## Al-terminated Al₃Ta(110) with Cl at the transition state for inward diffusion, chlorine at 1.4 atoms/nm², between the lowest-energy surface site and the lowest-energy site 2.15–5 Å deep
rev-vdW-DF2 results
remark: the saddle leads to a state with a displaced host atom
vertical offset of Cl above the highest atoms of the clean substrate: -3.08 Å
shortest Cl–Al distance: 2.26 Å
shortest Cl–Ta distance: 2.34 Å
Bader charge of the chlorine atom: -1.29 e

## interstitial chlorine impurity just beneath the (110) face of tantalum, Cl coverage of 1.6 atoms/nm², most favorable site 2.15 to 4.3 Å beneath the surface
rev-vdW-DF2 results
vertical offset of Cl above the highest atoms of the clean substrate: -3.34 Å
shortest Cl–Ta distance: 2.25 Å
Bader charge of the chlorine atom: -1.21 e